Simulation summary

Calculations on a surface Al atom (bonded to 6 Al, and to Cl of the adsorbate; 0.3 Å above the adsorbate-free surface's top heavy atom) beside the adsorbed product of the step TiCl4 → TiCl3* + Cl* on bare (111)-oriented aluminum surface (coverage 0.91 per nm²) with r2SCAN+rVV10 (remark: the product may have lower forms) yield a shortest bond length Al-Al of 2.81 Å, a longest bond length Al-Al of 2.87 Å and a bond length Al-Cl (to the adsorbate) of 2.19 Å.